Computed values

Task: estimate the r²SCAN result for tetragonal (P42/nmc) ZrO2 with La on 12.5% of the cation sites and compensating vacancies on 3.12% of the O sites, with the dopants filling adjacent cation planes in turn, normal to the polar phase's a axis (stress-free, Zr28La4O62 cell) (remark: the same calculation in r2SCAN+rVV10 missed its lab check; a more distorted form of the stress-free polar phase is lower; the tetragonal cell is distorted, and is tetragonal only on average).
Answer: ΔE relative to the polar Pca2_1 phase -47.5 meV per formula unit

Task: estimate the GGA-PBEsol result for non-polar orthorhombic (Pbcn) HfO2 with Y on 3.12% of the cation sites, Sc on 3.12% of the cation sites and compensating vacancies on 1.56% of the O sites (stress-free, one quasi-random Hf30YScO63 cell) (remark: not checked against measurements).
Answer: ΔE relative to the polar Pca2_1 phase 79.2 meV per formula unit

Q: What does GGA-PBEsol give for tetragonal (P42/nmc) ZrO₂ doped with 6.25 at.% Ce (cation basis) (fully relaxed, single Zr₃₀Ce₂O₆₄ SQS) (remark: the same calculation in r2SCAN+rVV10 missed its lab check)?
A: The ΔE relative to the polar Pca2_1 phase is 14.2 meV per formula unit.

Task: estimate the HSE06 on r2SCAN+rVV10 geometries result for (Al, Ta) co-doped monoclinic ZrO₂ (P21/c) with 6.25% Al and 6.25% Ta on the cation sites (fully relaxed, single Zr₂₈Al₂Ta₂O₆₄ SQS) (remark: not checked against measurements).
Answer: ΔE relative to the polar Pca2_1 phase -62.7 meV per formula unit

Q: What does HSE06 on r2SCAN+rVV10 geometries give for monoclinic (P21/c) HfO₂ with La on 6.25% and Sc on 6.25% of cation sites and compensating vacancies on 3.12% of O sites (fully relaxed, single Hf₂₈La₂Sc₂O₆₂ SQS) (remark: not checked against measurements)?
A: The ΔE relative to the polar Pca2_1 phase is -50.8 meV per formula unit.

Q: What does LDA give for tetragonal ZrO₂ in P42/nmc with Al at 6.25% and Ge at 3.12% of the cation sites and O vacancies at 1.56% of the O sites for charge neutrality (fully relaxed, single Zr₂₉Al₂GeO₆₃ SQS) (remark: the same calculation in r2SCAN+rVV10 missed its lab check; the polar phase is strongly distorted)?
A: The ΔE relative to the polar Pca2_1 phase is -31.1 meV per formula unit.

Q: What does r²SCAN give for antipolar orthorhombic (Pbca) Hf0.5Zr0.5O2 with Gd on 6.25% of the cation sites, Sc on 6.25% of the cation sites and compensating vacancies on 3.12% of the O sites (stress-free, one quasi-random Hf14Zr14Gd2Sc2O62 cell) (remark: not checked against measurements; the polar phase is strongly distorted)?
A: The ΔE relative to the polar Pca2_1 phase is -1.2 meV per formula unit.

Q: What does HSE06 on r2SCAN+rVV10 geometries give for Ti-doped m-HfO₂ (P21/c), 25 cat% Ti (fully relaxed, single Hf₂₄Ti₈O₆₄ SQS) (remark: not checked against measurements)?
A: The ΔE relative to the polar Pca2_1 phase is -90.4 meV per formula unit.

Task: estimate the HSE06 on r2SCAN+rVV10 geometries result for (Ga, Ta) co-doped monoclinic HfO₂ (P21/c) with 12.5% Ga and 12.5% Ta on the cation sites (fully relaxed, single Hf₂₄Ga₄Ta₄O₆₄ SQS) (remark: not checked against measurements).
Answer: ΔE relative to the polar Pca2_1 phase -69.7 meV per formula unit

Q: What does GGA-PBEsol give for monoclinic (P21/c) ZrO₂ with Y on 6.25% and Ti on 3.12% of cation sites and compensating vacancies on 1.56% of O sites (fully relaxed, single Zr₂₉Y₂TiO₆₃ SQS) (remark: not checked against measurements)?
A: The ΔE relative to the polar Pca2_1 phase is -48.8 meV per formula unit.

Task: estimate the r²SCAN result for tetragonal (P42/nmc) ZrO2 with Si on 12.5% of the cation sites, with the dopants filling adjacent cation planes in turn, normal to the polar phase's a axis (stress-free, Zr28Si4O64 cell) (remark: the same calculation in r2SCAN+rVV10 missed its lab check; the tetragonal cell is distorted, and is tetragonal only on average).
Answer: ΔE relative to the polar Pca2_1 phase -61.3 meV per formula unit

Task: estimate the HSE06 on r2SCAN+rVV10 geometries result for scandium and niobium co-doped tetragonal-phase HfO₂ (P42/nmc), at 12.5% and 12.5% of cation sites, respectively (fully relaxed, single Hf₂₄Sc₄Nb₄O₆₄ SQS) (remark: the same calculation in r2SCAN+rVV10 missed its lab check).
Answer: ΔE relative to the polar Pca2_1 phase 49.1 meV per formula unit

Q: What does r²SCAN give for antipolar Pbca ZrO₂ co-doped with 6.25% Y on the cation sublattice and 3.12% F on the anion sublattice (fully relaxed, single Zr₃₀Y₂O₆₂F₂ SQS) (remark: not checked against measurements)?
A: The ΔE relative to the polar Pca2_1 phase is -7.6 meV per formula unit.

Task: estimate the r²SCAN result for antipolar orthorhombic Pbca HfO₂ with cation fractions of 6.25% lutetium and 6.25% tantalum (fully relaxed, single Hf₂₈Lu₂Ta₂O₆₄ SQS) (remark: not checked against measurements).
Answer: ΔE relative to the polar Pca2_1 phase -15.5 meV per formula unit

Task: estimate the LDA result for antipolar Pbca-ZrO₂ with 12.5% of the host cations replaced by tin (fully relaxed, single Zr₂₈Sn₄O₆₄ SQS) (remark: not checked against measurements).
Answer: ΔE relative to the polar Pca2_1 phase -11.7 meV per formula unit

Q: What does LDA give for monoclinic (P21/c) HfO2 with Y on 6.25% of the cation sites and compensating vacancies on 1.56% of the O sites (stress-free, one quasi-random Hf30Y2O63 cell) (remark: not checked against measurements)?
A: The ΔE relative to the polar Pca2_1 phase is -38.1 meV per formula unit.

Q: What does r2SCAN+rVV10 give for vacancy-compensated La-doped HfO₂ (monoclinic, P21/c) with 6.25% La on cation sites and 1.56% vacancies on O sites (fully relaxed, single Hf₃₀La₂O₆₃ SQS) (remark: not checked against measurements)?
A: The ΔE relative to the polar Pca2_1 phase is -16.8 meV per formula unit.

Q: What does GGA-PBEsol give for Pbcn-phase HfO₂ with Al and Ta substituting 12.5% and 12.5% of the cations, respectively (fully relaxed, single Hf₂₄Al₄Ta₄O₆₄ SQS) (remark: not checked against measurements)?
A: The ΔE relative to the polar Pca2_1 phase is -8.3 meV per formula unit.

Task: estimate the HSE06 on r2SCAN+rVV10 geometries result for antipolar orthorhombic Pbca HfO₂ with cation fractions of 3.12% yttrium and 3.12% niobium (fully relaxed, single Hf₃₀YNbO₆₄ SQS) (remark: not checked against measurements).
Answer: ΔE relative to the polar Pca2_1 phase -12.9 meV per formula unit

Task: estimate the r²SCAN result for vacancy-compensated Co-doped HfO₂ in the antipolar Pbca structure, 9.38% Co on cation sites, 4.69% V_O on O sites (fully relaxed, single Hf₂₉Co₃O₆₁ SQS) (remark: not checked against measurements).
Answer: ΔE relative to the polar Pca2_1 phase -11.8 meV per formula unit

Task: estimate the GGA-PBEsol result for monoclinic (P21/c) ZrO2 with Si on 6.25% of the cation sites and uncompensated vacancies on 3.12% of the O sites (stress-free, one quasi-random Zr30Si2O62 cell) (remark: not checked against measurements).
Answer: ΔE relative to the polar Pca2_1 phase -34.1 meV per formula unit

Q: What does LDA give for antipolar Pbca Hf₀.₅Zr₀.₅O₂ co-doped with 6.25% Al and 3.12% Ce on the cation sublattice and charge-compensated by 1.56% vacancies on the O sublattice (fully relaxed, single Zr₁₅Hf₁₄Al₂CeO₆₃ SQS) (remark: not checked against measurements)?
A: The ΔE relative to the polar Pca2_1 phase is -9.3 meV per formula unit.

Task: estimate the r²SCAN result for antipolar Pbca-Hf₀.₅Zr₀.₅O₂ with 12.5% of the host cations replaced by tellurium (fully relaxed, single Hf₁₄Zr₁₄Te₄O₆₄ SQS) (remark: not checked against measurements).
Answer: ΔE relative to the polar Pca2_1 phase 12.7 meV per formula unit

Q: What does GGA-PBEsol give for P21/c HfO₂ co-doped with 12.5% Al on the cation sublattice and 6.25% F on the anion sublattice (fully relaxed, single Hf₂₈Al₄O₆₀F₄ SQS) (remark: not checked against measurements; a more distorted form of the stress-free polar phase is lower)?
A: The ΔE relative to the polar Pca2_1 phase is -65.9 meV per formula unit.

Task: estimate the GGA-PBEsol result for P21/c Hf₀.₅Zr₀.₅O₂ co-doped with 12.5% La on the cation sublattice and 6.25% F on the anion sublattice (fully relaxed, single Hf₁₄Zr₁₄La₄O₆₀F₄ SQS) (remark: not checked against measurements).
Answer: ΔE relative to the polar Pca2_1 phase -30.0 meV per formula unit

Q: What does LDA give for Pbca HfO₂ with 6.25% Y cation-site substitution, 1.56% compensating O-site vacancies and 3.12% uncompensated O-site vacancies (fully relaxed, single Hf₃₀Y₂O₆₁ SQS) (remark: not checked against measurements; an electronic state is unsure)?
A: The ΔE relative to the polar Pca2_1 phase is -3.4 meV per formula unit.

Task: estimate the GGA-PBEsol result for oxygen-deficient Hf₀.₇₅Zr₀.₂₅O₂ in the antipolar Pbca phase, with 1.56% of oxygen sites empty and no charge compensation (fully relaxed, single Hf₂₄Zr₈O₆₃ SQS) (remark: not checked against measurements).
Answer: ΔE relative to the polar Pca2_1 phase -16.1 meV per formula unit

Q: What does r²SCAN give for the tetragonal (P42/nmc) phase of ZrO₂ doped with Mg on 6.25% of cation sites, with 3.12% of the O sites vacant for charge compensation (fully relaxed, single Zr₃₀Mg₂O₆₂ SQS) (remark: the same calculation in r2SCAN+rVV10 missed its lab check)?
A: The ΔE relative to the polar Pca2_1 phase is -9.1 meV per formula unit.

Q: What does GGA-PBEsol give for monoclinic (P21/c) HfO2 with Fe on 12.5% of the cation sites and compensating vacancies on 3.12% of the O sites (stress-free, one quasi-random Hf28Fe4O62 cell) (remark: not checked against measurements)?
A: The ΔE relative to the polar Pca2_1 phase is -57.1 meV per formula unit.

Task: estimate the LDA result for tetragonal Hf₀.₅Zr₀.₅O₂ in P42/nmc with Al at 12.5% and Ti at 6.25% of the cation sites and O vacancies at 3.12% of the O sites for charge neutrality (fully relaxed, single Hf₁₃Zr₁₃Al₄Ti₂O₆₂ SQS) (remark: the same calculation in r2SCAN+rVV10 missed its lab check; a more distorted form of the stress-free polar phase is lower).
Answer: ΔE relative to the polar Pca2_1 phase -47.6 meV per formula unit

Q: What does LDA give for gadolinium and niobium co-doped tetragonal-phase ZrO₂ (P42/nmc), at 3.12% and 3.12% of cation sites, respectively (fully relaxed, single Zr₃₀GdNbO₆₄ SQS) (remark: the same calculation in r2SCAN+rVV10 missed its lab check)?
A: The ΔE relative to the polar Pca2_1 phase is 4.8 meV per formula unit.

Task: estimate the HSE06 on r2SCAN+rVV10 geometries result for tetragonal Hf₀.₅Zr₀.₅O₂ in P42/nmc with Sn at 6.25% of the cation sites and uncompensated O vacancies at 1.56% of the O sites (fully relaxed, single Hf₁₅Zr₁₅Sn₂O₆₃ SQS) (remark: the same calculation in r2SCAN+rVV10 missed its lab check).
Answer: ΔE relative to the polar Pca2_1 phase 35.6 meV per formula unit